Calculated properties

r²SCAN+U gives VMgF4 (I4_1md) a net magnetic moment μ of 0.00 Bohr magnetons per atom.
r²SCAN+rVV10 gives CrAg2Rb2S4 (Ibam) (remark: the magnetic order is undecided) a net magnetic moment μ of 0.00 Bohr magnetons per atom.
PBE predicts that PbI2 (lead diiodide) (R-3m) has a net magnetic moment μ of 0.00 Bohr magnetons per atom.
r²SCAN+D4 predicts that C3HS5Br (P1) has a net magnetic moment μ of 0.00 Bohr magnetons per atom.
r2SCAN gives Co3La2 (P-3m1) a net magnetic moment μ of 0.99 Bohr magnetons per atom.
r2SCAN predicts that Nb2CaN2 (P-3m1) has a net magnetic moment μ of 0.00 Bohr magnetons per atom.
PBE predicts that Os5W3 (P6_3/mmc) has a net magnetic moment μ of 0.00 Bohr magnetons per atom.
r²SCAN+U predicts that MnLa2GeO6 (Pn-3) has a net magnetic moment μ of 0.00 Bohr magnetons per atom.
r²SCAN+rVV10 predicts that KNbO3 (Amm2) has a net magnetic moment μ of 0.00 Bohr magnetons per atom.
r2SCAN gives LaCdSi (P-6m2) a net magnetic moment μ of 0.00 Bohr magnetons per atom.
r2SCAN gives AuBaRbO2 (Cmmm) a net magnetic moment μ of 0.00 Bohr magnetons per atom.
r2SCAN gives NiYTeO6 (P-31c) (remark: the magnetic order is undecided) a net magnetic moment μ of 0.11 Bohr magnetons per atom.
r²SCAN+U gives Fe5(OH)3F7 (P1) a net magnetic moment μ of 0.22 Bohr magnetons per atom.
r²SCAN+rVV10 predicts that TlAsTe2 (Fd-3m) has a net magnetic moment μ of 0.00 Bohr magnetons per atom.
r2SCAN gives Sr2RhSi3 (Fmmm) a net magnetic moment μ of 0.00 Bohr magnetons per atom.
r2SCAN predicts that Mn5N3 (I4/mmm) has a net magnetic moment μ of 0.00 Bohr magnetons per atom.
PBE predicts that Cs4Au4Hg (P-3m1) has a net magnetic moment μ of 0.00 Bohr magnetons per atom.
r²SCAN+rVV10 gives InCo2LiS4 (P-3m1) a net magnetic moment μ of 0.00 Bohr magnetons per atom.
r²SCAN+U gives Fe2LiF6 (P2_1) a net magnetic moment μ of 0.00 Bohr magnetons per atom.
r²SCAN+rVV10 predicts that Cs3As7 (R3) has a net magnetic moment μ of 0.00 Bohr magnetons per atom.
r²SCAN+rVV10 predicts that BaSrI4 (P212121) has a net magnetic moment μ of 0.00 Bohr magnetons per atom.
PBE gives Ni2KTe3 (R-3m) a net magnetic moment μ of 0.00 Bohr magnetons per atom.
PBE predicts that Nb2Hg3S2Cl12 (R-3m) has a net magnetic moment μ of 0.00 Bohr magnetons per atom.
r2SCAN gives PtK2As2 (Cmcm) a net magnetic moment μ of 0.00 Bohr magnetons per atom.
r2SCAN gives Cs2Ba4Si2O10 (I4/m) a net magnetic moment μ of 0.00 Bohr magnetons per atom.
r²SCAN+U predicts that TcMnBr6 (P312) has a net magnetic moment μ of 0.00 Bohr magnetons per atom.
r²SCAN+U gives Ni2CrO5 (I41/amd) a net magnetic moment μ of 0.00 Bohr magnetons per atom.
vdW-DF3-opt2 predicts that TlOBr (Pmmn) has a net magnetic moment μ of 0.00 Bohr magnetons per atom.
PBE predicts that CuMg2 (Fddd) has a net magnetic moment μ of 0.00 Bohr magnetons per atom.
r²SCAN+rVV10 gives PbCa4O5 (C2/m) a net magnetic moment μ of 0.00 Bohr magnetons per atom.
r²SCAN+U+rVV10 predicts that MnCl2 (manganese dichloride) (P-1) has a net magnetic moment μ of 1.11 Bohr magnetons per atom.
r2SCAN predicts that ReTa2N2 (I4/mmm) has a net magnetic moment μ of 0.00 Bohr magnetons per atom.